## Si_ad on Si-terminated C49-TiSi2(021), ideal cut
RPBE results
remark: not checked against measurements; another, rearranged cut of this plane is lower; this ideal face wouldn't be stable in equilibrium
effective energy of formation at 300 °C with respect to the bulk stoichiometric crystal: -0.18 eV